## RbPa3S6 (P2_1/m)
r2SCAN+rVV10 results
plasma frequency ωp: 0.79 eV
root mean square (RMS) electron velocity on the Fermi surface: 1.03 ×10⁵ m/s
interconnect figure of merit ρλ: 88.9 ×10⁻¹⁶ Ω m²
lowest free-carrier plasma energy: 0.35 eV
maximum plasma frequency: 1.17 eV
ρλ along the most favorable axis: 44.1 ×10⁻¹⁶ Ω m²

## MgPtTe (F-43m)
HSE06 results
calculated fundamental gap including spin–orbit effects: 0.00 eV

## rubidium manganese tribromide (P6_3cm)
r2SCAN+U+rVV10 results
largest local spin moment inside an integration sphere: 4.53 μB
mean spin-splitting energy over the uppermost 1 eV of the occupied bands: 0.005 eV
avg. spin splitting (CBM to CBM + 1 eV): 0.004 eV
energy of the most stable non-altermagnetic spin configuration with respect to the most stable altermagnetic one: 0.0 meV per magnetic atom
experiment: RbMnBr3 (CsNiCl3 type, P63/mmc): ordered moment = 3.6 μB (for Mn, extrapolated to 0 K, neutron diffraction)

## SrGaBi2 (P4/mmm)
r2SCAN+rVV10 results
bulk elastic modulus: 43 GPa

## BaRh2Sn2 (P4/nmm)
r2SCAN results
reflectivity at 450 nm: 47 %
reflectivity at 550 nm: 57 %
reflectivity at 633 nm: 53 %
reflectivity at 650 nm: 52 %

## AlMoSbO6 (P-31c), 121Sb Mössbauer spectrum
r2SCAN results
antimony isomer shift referenced to InSb: 7.38 mm/s
eQV_zz(Sb): -1.73 mm/s
EFG tensor eigenvalue Vzz for Sb: 3.95 ×10²¹ V/m²

## KCuSe (Cmcm)
r2SCAN+rVV10 results
electron mass parallel to the c-axis: 0.15 m₀
effective mass of electrons along the crystallographic b axis: 1.5 m₀
electron mass parallel to the a-axis: 1.6 m₀

## Ti3RhC (Imma)
r2SCAN results
Ti 3d orbital occupancy per atom: 2.8
DOS-weighted average of E − EF over occupied Ti 3d states: -2.02 eV
Rh 4d orbital occupancy per atom: 8.3
DOS-weighted average of E − EF over occupied Rh 4d states: -2.77 eV
C 2p orbital occupancy per atom: 3.5
DOS-weighted average of E − EF over occupied C 2p states: -3.40 eV

## C6H12N4O6 (P2_1/c)
r2SCAN+rVV10 results
N 2p orbital occupancy per atom: 4.2
N 2p-band center vs. VBM (occupied states): -4.51 eV

## La2Ni3PtGe4 (P-4m2)
r2SCAN results
D(EF): 0.54 per eV per atom

## MgRh3In2 (P4/mmm)
r2SCAN results
reflectivity at 450 nm: 50 %
reflectivity at 550 nm: 53 %
reflectivity at 633 nm: 54 %
reflectivity at 650 nm: 54 %

## SrCa3(CO3)4 (R32)
r2SCAN results
Ca quadrupolar coupling constant CQ (absolute value): 1.44 MHz
maximum calcium nuclear quadrupole resonance (NQR) frequency: 0.309 MHz